At the TASK level, near-interfacial V_O defect with one S atom added, a-HfO₂ on a-In₂O₃ (1.0 Å into the amorphous HfO2 from interface 1) (remark: one site in one model; one charge is only metastable; its depth differs with its charge; the same calculation in HSE06 missed its lab check) shows an ε(+3/+2) − E_VBM, a-In₂O₃ of -0.23 eV.